Calculated properties

[PBEsol on HSE06 geometries] monoclinic HfO2 (space group P21/c, #14), complex of C on the O site and W on the Hf site, charge -2, spin 1, on the O site with 4 Hf at a mean 2.20 Å, about C1 symmetry, nucleus: Hf with 6 O at 2.08 to 2.27 Å and 1 C at 2.16 Å, 3.26 Å from the atom with the most spin (remark: hardly checked against measurements for such a metal; the isotropic part lacks core polarization): isotropic ¹⁷⁷Hf hyperfine coupling a = 22.7 MHz, axial ¹⁷⁷Hf hyperfine coupling b (A∥ = a + 2b) = -0.64 MHz